DFT results

At the vdW-DF-cx level, monoclinic InGaS2Te (Cc, #9) shows a mixing enthalpy with respect to Cc Ga2S2Te and Cc In2S2Te of 10.66 meV/atom.